Crystal, Symmetry, Method, Formation enthalpy [eV per atom]
monoclinic HfMnN2, P2/c, DFT (r2SCAN), -1.29
monoclinic Cs3BP2, C2/c, DFT (r2SCAN), -0.55
triclinic Fe5KO6, P1, r2SCAN+U, -1.49
orthorhombic GaNaK2P2, Ibam, DFT (PBE), -0.48
tetragonal Ce3BaO4Cl4, P4mm, DFT (PBE), -2.96
cubic OsV2Sc, Fm-3m, DFT (r2SCAN), -0.14
monoclinic BaN3Cl, P21/m, hybrid DFT (HSE06), -0.92
monoclinic V2Sr3P2O6, C2/m, r2SCAN+U, -2.35